Computed values

potassium barium copper bromide KBaCuBr$_{4}$ (P2$_{1}$/m) / r²SCAN+rVV10 / avg. Bader charge (K) 0.86 e / avg. Bader charge (Ba) 1.55 e / avg. Bader charge (Cu) 0.48 e / avg. Bader charge (Br) -0.72 e
SrLaPt2Ga2 (P-3m1) / r²SCAN / avg. Bader charge (Sr) 1.41 e / avg. Bader charge (La) 1.61 e / avg. Bader charge (Pt) -1.56 e / avg. Bader charge (Ga) 0.06 e
intermetallic Sr$_{2}$Pd$_{3}$Sn$_{4}$ (Fmmm) / r²SCAN / avg. Bader charge (Sr) 1.37 e / avg. Bader charge (Pd) -0.75 e / avg. Bader charge (Sn) -0.13 e
C$_{26}$H$_{24}$N$_{6}$O$_{4}$ (P-1) / r²SCAN+rVV10 / avg. Bader charge (C) 0.20 e / avg. Bader charge (H) 0.19 e / avg. Bader charge (O) -1.27 e / avg. Bader charge (N) -0.75 e
yttrium manganese rhodium silicide YMnRhSi$_{2}$ (I-4m2) / r²SCAN / avg. Bader charge (Y) 1.72 e / avg. Bader charge (Mn) 0.48 e / avg. Bader charge (Rh) -1.17 e / avg. Bader charge (Si) -0.51 e
intermetallic Ca$_{3}$Rh$_{2}$Sn$_{7}$ (Cmmm) / r²SCAN / avg. Bader charge (Ca) 1.40 e / avg. Bader charge (Rh) -1.13 e / avg. Bader charge (Sn) -0.28 e
intermetallic CaZn$_{12}$ (I4/mmm) / r²SCAN / avg. Bader charge (Ca) 1.34 e / avg. Bader charge (Zn) -0.11 e
AsOsTe (P2$_{1}$/c) / r²SCAN / avg. Bader charge (Os) -0.09 e / avg. Bader charge (As) -0.01 e / avg. Bader charge (Te) 0.10 e